DFT results

Calculations on InGa2Se2 [No. 8] (in the unit cell of InGa2Te2) with LDA yield a density of states within about 0.2 eV of the Fermi level of 0.312 states/eV per atom. With OFR2, we obtain for TiNb3 [No. 225] a density of states within about 0.2 eV of the Fermi level of 1.757 states/eV per atom and a mean Fermi velocity of 4.083 10⁵ m/s. With HSE06, we obtain for CuPtAl2 [Pmmm] a density of states within about 0.2 eV of the Fermi level of 0.188 states/eV per atom and a mean Fermi velocity of 10.54 10⁵ m/s. With LDA, we obtain for MgScCu2 [No. 225] (biaxial ε∥ = -1%, (111) plane) a density of states within about 0.2 eV of the Fermi level of 0.712 states/eV per atom and a mean Fermi velocity of 4.724 10⁵ m/s. Calculations on Ga2SbS4 [No. 87] (biaxial ε∥ = +0.8%, (001) plane) with HSE06 (remark: doubtful: a missing or small moment may come from starting with too little spin, or none) yield a density of states within about 0.2 eV of the Fermi level of 0.676 states/eV per atom. Calculations on Cu3Al2 [No. 139] with r²SCAN-L yield a density of states within about 0.2 eV of the Fermi level of 0.229 states/eV per atom. Calculations on Cu2As [No. 129] with r²SCAN yield a density of states within about 0.2 eV of the Fermi level of 0.342 states/eV per atom. Calculations on LiSnP [No. 186] (in the unit cell of LiZnP) with LAK (remark: doubtful) yield a density of states within about 0.2 eV of the Fermi level of 0.357 states/eV per atom. Calculations on Cu3Sn4 [C2/m] (+1.12% shear strain between [100] and [010]) with r²SCAN+D3(BJ)-ATM yield a density of states within about 0.2 eV of the Fermi level of 0.336 states/eV per atom, an energy relative to the unstrained cell of 0.278 meV/atom and a shear stress of 0.394 GPa. Calculations on Y2PBi [No. 129] with rMS-RPBEl yield a density of states within about 0.2 eV of the Fermi level of 0.194 states/eV per atom. With GGA-PBEsol, we obtain for CsLiZnF6 [P312] (+3% shear strain between [11-20] and [1-100]) a density of states within about 0.2 eV of the Fermi level of 1.163 states/eV per atom, an energy relative to the unstrained cell of 0.280 meV/atom and a shear stress of 0.204 GPa. Calculations on Mg2InN [No. 166] with r²SCAN yield a density of states within about 0.2 eV of the Fermi level of 0.246 states/eV per atom, a mean Fermi velocity of 5.768 10⁵ m/s, a Drude plasma energy (mean over directions) of 5.103 eV, a Drude plasma energy (in the basal plane) of 6.099 eV, a resistivity times mean free path, ρλ (mean over directions) of 19.44 10⁻¹⁶ Ω m² and a resistivity times mean free path, ρλ (in the basal plane) of 14.22 10⁻¹⁶ Ω m². Calculations on Ca2Rh2Ag [No. 71] with GGA-PBEsol yield a density of states within about 0.2 eV of the Fermi level of 0.835 states/eV per atom, a shear modulus (Hill average) of 30.16 GPa, a Young's modulus (Hill average) of 80.76 GPa, a Poisson's ratio (Hill average) of 0.339, a longitudinal speed of sound in a polycrystal of 4.404 km/s and a transverse speed of sound in a polycrystal of 2.175 km/s. With r²SCAN, we obtain for La4CuIn3 [Pmm2] a density of states within about 0.2 eV of the Fermi level of 0.840 states/eV per atom. Calculations on YIrP2 [No. 119] with HSE06 yield a density of states within about 0.2 eV of the Fermi level of 0.335 states/eV per atom, a mean Fermi velocity of 6.060 10⁵ m/s, a shear modulus (Hill average) of 69.99 GPa, a Young's modulus (Hill average) of 181.5 GPa, an elastic constant C11 of 196.2 GPa and an elastic constant C12 of 108.2 GPa. With HSE06+D3(BJ), we obtain for NbCdI4 [No. 12] a density of states within about 0.2 eV of the Fermi level of 0.570 states/eV per atom. Calculations on Fe2AlSi [No. 123] (ε_biax = -3.6% in the (100) plane, all other strains zero) with LDA yield a density of states within about 0.2 eV of the Fermi level of 0.746 states/eV per atom, a mean Fermi velocity of 3.192 10⁵ m/s, an energy relative to the unstrained cell of 51.46 meV/atom and a mean in-plane stress, positive in tension of -24.11 GPa. Calculations on BaLiIn3 [I-4m2] with HSE06 yield a density of states within about 0.2 eV of the Fermi level of 0.378 states/eV per atom. Calculations on CrCuTe4 [P2/m] with HSE06 yield a density of states within about 0.2 eV of the Fermi level of 0.188 states/eV per atom, a spin polarisation near the Fermi level of 23.74 % and a largest spin moment on one atom of 3.389 μB. With GGA-PBEsol, we obtain for CaRuAl2 [No. 123] a density of states within about 0.2 eV of the Fermi level of 0.360 states/eV per atom, a mean Fermi velocity of 4.541 10⁵ m/s, a shear modulus (Hill average) of 65.36 GPa, a Young's modulus (Hill average) of 158.4 GPa, an elastic constant C11 of 189.4 GPa and an elastic constant C12 of 61.16 GPa. Calculations on Zr5Hg [P4/mmm] (on the lattice of Zr5Zn) with HISS yield a density of states within about 0.2 eV of the Fermi level of 1.034 states/eV per atom. With GGA-PBEsol, we obtain for Hf2MoN [Immm] a density of states within about 0.2 eV of the Fermi level of 0.645 states/eV per atom and a mean Fermi velocity of 3.090 10⁵ m/s. With r²SCAN, we obtain for TiAl4 [No. 166] a density of states within about 0.2 eV of the Fermi level of 0.495 states/eV per atom, a Drude plasma energy (mean over directions) of 6.135 eV, a Drude plasma energy (in the basal plane) of 7.158 eV, a Drude plasma energy (along c) of 3.234 eV, a resistivity times mean free path, ρλ (mean over directions) of 10.35 10⁻¹⁶ Ω m² and a resistivity times mean free path, ρλ (in the basal plane) of 7.855 10⁻¹⁶ Ω m². Calculations on MgHfBi [P4/nmm] with LDA yield a density of states within about 0.2 eV of the Fermi level of 0.320 states/eV per atom. With r²SCAN, we obtain for BaPdAs [No. 187] a density of states within about 0.2 eV of the Fermi level of 0.582 states/eV per atom, a mean Fermi velocity of 4.751 10⁵ m/s, a Drude plasma energy (mean over directions) of 4.287 eV, a Drude plasma energy (in the basal plane) of 5.176 eV, a Drude plasma energy (along c) of 1.242 eV and a resistivity times mean free path, ρλ (mean over directions) of 18.17 10⁻¹⁶ Ω m². With LDA, we obtain for Ti2GeO [No. 160] a density of states within about 0.2 eV of the Fermi level of 0.619 states/eV per atom and a mean Fermi velocity of 2.668 10⁵ m/s. With GGA-PBEsol, we obtain for Ti6N [No. 162] (biaxial ε∥ = +1%, (0001) plane) a density of states within about 0.2 eV of the Fermi level of 0.900 states/eV per atom, an energy relative to the unstrained cell of 2.446 meV/atom and a mean in-plane stress, positive in tension of 2.548 GPa. Calculations on Ti3Au [No. 123] with r²SCAN yield a density of states within about 0.2 eV of the Fermi level of 1.020 states/eV per atom, a mean Fermi velocity of 1.985 10⁵ m/s, a shear modulus (Hill average) of 51.14 GPa, a Young's modulus (Hill average) of 136.1 GPa, an elastic constant C11 of 213.7 GPa and an elastic constant C12 of 65.99 GPa. Calculations on TiTaCr4 [No. 216] (ε_biax = +2% in the (110) plane, all other strains zero) with SCAN+rVV10 yield a density of states within about 0.2 eV of the Fermi level of 0.591 states/eV per atom, an energy relative to the unstrained cell of 17.47 meV/atom and a mean in-plane stress, positive in tension of 9.994 GPa. With LDA, we obtain for LaPd2Au [No. 123] a density of states within about 0.2 eV of the Fermi level of 0.233 states/eV per atom and a mean Fermi velocity of 5.559 10⁵ m/s. Calculations on YPd2Al3 [No. 191] (biaxial ε∥ = +1.5%, (10-10) plane) with r²SCAN+SOC yield a density of states within about 0.2 eV of the Fermi level of 0.394 states/eV per atom, an energy relative to the unstrained cell of 6.111 meV/atom and a mean in-plane stress, positive in tension of 3.651 GPa. Calculations on A15 V3Sn [No. 223] (uniaxially strained by -1.5% along [110]) with GGA-PBEsol yield a density of states within about 0.2 eV of the Fermi level of 1.543 states/eV per atom, an energy relative to the unstrained cell of -0.068 meV/atom and a uniaxial stress, positive in tension of -0.423 GPa.